Task: estimate the HSE06 hybrid DFT result for Fe at an interstitial site in alpha-Al2O3 (R-3c) (charge +1, spin 3/2, about Ci symmetry, nucleus: Al with 6 O at 1.84 to 2.03 Å and 1 Fe at 2.19 Å, 2.19 Å from the atom with the most spin, mean of 2 alike) (remark: the isotropic part lacks core polarization).
Answer: a_iso(²⁷Al) -22.6 MHz and ²⁷Al anisotropic hyperfine constant b (A∥ = a + 2b) 0.84 MHz

Task: estimate the DD-PBE0 on HSE06 geometries result for an Al monovacancy paired with a N monovacancy in wurtzite AlN (charge +1, spin 1/2, about C1 symmetry, nucleus: Al with 4 N at 1.88 to 1.90 Å, 4.62 Å from the atom with the most spin) (remark: the isotropic part lacks core polarization).
Answer: a_iso(²⁷Al) 5.41 MHz and ²⁷Al anisotropic hyperfine constant b (A∥ = a + 2b) 1.03 MHz